{"compound": "HfO6SiSn2", "space_group": "No. 146", "method": "G0W0+BSE", "binding energy of the lowest Q = 0 exciton [eV]": 0.460, "energy of the first bright exciton [eV]": 4.411, "refractive index n at 589 nm with electron-hole interaction": 2.167}